Calculated properties

Formula	Space group	System	Functional	Remark	Formation enthalpy [eV]
Ti2IrRh9	P4/mmm	neutral rhodium vacancy (site 2 of 4), 48-atom cell, from the pure elements	HSE06	doubtful: it includes the strain energy of another functional's geometry	3.33
Zr5Sb3Se	P63/mcm	neutral zirconium vacancy (5-fold site), 36-atom cell, from the pure elements	PET-OMAD-S (machine-learned potential)	-	1.38
CsAgSe4	P212121	neutral selenium vacancy (next to 2 Ag and 1 Se), 24-atom cell, from the pure elements	PBEsol	-	0.66
Y9Al3N2	P-3m1	neutral nitrogen interstitial, 28-atom cell, from the pure elements	TM	doubtful: it includes the strain energy of another functional's geometry	-4.62
sudovikovite (PtSe2)	-	neutral platinum vacancy, 27-atom cell, Pt-rich	r2SCAN+D3(BJ)	doubtful: the cell, or its vacuum, may be too small for this result	2.76
CaPt3Cu2	P6/mmm	neutral antisite calcium on the copper sublattice, 36-atom cell, from the pure elements	SevenNet-l3i5 (machine-learned potential)	-	-0.06
CaScCuS2Te	Cmcm	neutral calcium vacancy, 36-atom cell, from the pure elements	GAM	doubtful: it includes the strain energy of another functional's geometry	2.47
NbW2MoSe8	Cm	neutral tungsten vacancy (site 1 of 2), 24-atom cell, from the pure elements	optB88-vdW	doubtful: it includes the strain energy of another functional's geometry	3.27
Ba2Zn4Ga3Ge	C222	neutral antisite gallium on the zinc sublattice (site 1 of 3), 30-atom cell, from the pure elements	r2SCAN	-	-0.50
ZrTa2Ir9	P4/mmm	neutral tantalum vacancy, 24-atom cell, from the pure elements	PBEsol	-	5.77
U2PtC2	I4/mmm	neutral boron at an interstitial site, 25-atom cell, from the pure elements	SevenNet-l3i5 (machine-learned potential)	-	0.24
TaNb14Rh	P4/mmm	neutral niobium vacancy (site 5 of 5), 32-atom cell, from the pure elements	PBEsol	-	3.21
YRhGa	Pnma	neutral gallium vacancy, 24-atom cell, from the pure elements	PBEsol	-	2.48
In4Al2N3P3	Cm	neutral N vacancy (2-fold site), 36-atom cell, from the pure elements	SG4	doubtful: it includes the strain energy of another functional's geometry	2.06
NbW3Se7Te	P3m1	neutral Se vacancy (site 3 of 7), 48-atom cell, from the pure elements	rVV10	-	3.25
Cs2ThBr5I	I4mm	neutral iodine interstitial, 36-atom cell, from the pure elements	r2SCAN+D3(BJ)-ATM	doubtful: it includes the strain energy of another functional's geometry	0.80